Calculated properties

Q: What does DFT-r2SCAN give for a (20-1)-oriented F7 Pa1 Rb2 surface (C2/c, No. 15) (top layer half a plane of F, then half a plane of F and F, from the bulk band edges)?
A: The ionisation energy is 9.13 eV.

Task: estimate the DFT-r2SCAN result for a (100)-oriented L21 Cu2HfAl surface (top layer half a plane of Cu, then HfAl).
Answer: scalar surface stress ½ Tr f (positive if tensile) 2.2 N/m

Task: estimate the DFT-r2SCAN result for a (10-1)-oriented γ-barium metaphosphate surface (top layer 2 O, then O, from the bulk band edges).
Answer: CBM depth below vacuum 1.29 eV

Q: What does DFT-r2SCAN give for a (100)-oriented ruthenium diselenide surface (Pa-3, No. 205) (top layer Se, then Ru, from the bulk band edges)?
A: The CBM depth below vacuum is 4.85 eV.